compound	symmetry	method	result	experiment
CdInGaSiO6	R3	MACE-MPA-0 (machine-learned potential)	shear modulus (Hill average) 68.29 GPa; Young's modulus (Hill average) 180.7 GPa; elastic constant C11 303.2 GPa; elastic constant C12 146.2 GPa; elastic constant C13 92.68 GPa; elastic constant C33 274.5 GPa	-
BAl<sub>4</sub>As<sub>5</sub>	I-4	MACE-MPA-0 (machine-learned potential)	shear modulus (Hill average) 35.51 GPa; Young's modulus (Hill average) 93.02 GPa; elastic constant C11 119.1 GPa; elastic constant C12 56.30 GPa; elastic constant C13 66.18 GPa; elastic constant C33 119.1 GPa	-
RuPt2Zn	P4/mmm	PET-MAD-S 1.6 (machine-learned potential)	shear modulus (Hill average) 77.37 GPa; Young's modulus (Hill average) 207.0 GPa; elastic constant C11 271.5 GPa; elastic constant C12 202.4 GPa; elastic constant C13 170.1 GPa; elastic constant C33 283.8 GPa	-
BaLa<sub>2</sub>ZnSe<sub>5</sub>	I4/mcm	PET-MAD-S 1.6 (machine-learned potential)	shear modulus (Hill average) 25.21 GPa; Young's modulus (Hill average) 64.87 GPa; elastic constant C11 78.98 GPa; elastic constant C12 37.17 GPa; elastic constant C13 33.69 GPa; elastic constant C33 89.01 GPa	-
Rb<sub>2</sub>Mg<sub>2</sub>PSb	P4mm	PET-OMat-S (machine-learned potential)	shear modulus (Hill average) 14.69 GPa; Young's modulus (Hill average) 35.80 GPa; elastic constant C11 53.54 GPa; elastic constant C12 8.67 GPa; elastic constant C13 11.91 GPa; elastic constant C33 26.86 GPa	-
scheelite-type BaWO<sub>4</sub>	-	DFT-PBEsol	shear modulus (Hill average) 25.12 GPa; Young's modulus (Hill average) 66.54 GPa; elastic constant C11 98.10 GPa; elastic constant C12 59.65 GPa; elastic constant C13 44.13 GPa; elastic constant C33 83.16 GPa	-
CaB2GeO6	R-3	MACE-MPA-0 (machine-learned potential)	shear modulus (Hill average) 68.15 GPa; Young's modulus (Hill average) 172.8 GPa; elastic constant C11 301.4 GPa; elastic constant C12 82.96 GPa; elastic constant C13 67.71 GPa; elastic constant C33 147.6 GPa	-
Mg2CdZnO4	P-4m2	MACE-MPA-0 (machine-learned potential)	shear modulus (Hill average) 35.42 GPa; Young's modulus (Hill average) 95.49 GPa; elastic constant C11 169.8 GPa; elastic constant C12 52.33 GPa; elastic constant C13 92.34 GPa; elastic constant C33 128.2 GPa	-
MgCuGaSe3	Cm	DFT-PBEsol	shear modulus (Hill average) 21.62 GPa; Young's modulus (Hill average) 57.99 GPa; Poisson's ratio (Hill average) 0.341; longitudinal speed of sound in a polycrystal 4.353 km/s; transverse speed of sound in a polycrystal 2.136 km/s	-
PtSO<sub>4</sub>	I-4	DFT-PBEsol	shear modulus (Hill average) 45.59 GPa; Young's modulus (Hill average) 110.7 GPa; elastic constant C11 270.6 GPa; elastic constant C12 -49.95 GPa; elastic constant C13 35.78 GPa	-
SrCuGe<sub>3</sub>	I4mm	PET-OMat-S (machine-learned potential)	shear modulus (Hill average) 23.01 GPa; Young's modulus (Hill average) 61.37 GPa; elastic constant C11 79.27 GPa; elastic constant C12 59.36 GPa; elastic constant C13 46.95 GPa; elastic constant C33 88.97 GPa	-
Ti<sub>3</sub>Mo	Cmmm	PET-OMAD-S (machine-learned potential)	shear modulus (Hill average) 22.38 GPa; Young's modulus (Hill average) 63.36 GPa; Poisson's ratio (Hill average) 0.416; longitudinal speed of sound in a polycrystal 4.978 km/s; transverse speed of sound in a polycrystal 1.891 km/s; elastic Debye temperature 254.0 K	Ti0.75Mo0.25 (alloy, bcc (β), Im-3m): Debye temperature = 320 K (calorimetric, low-temperature specific heat)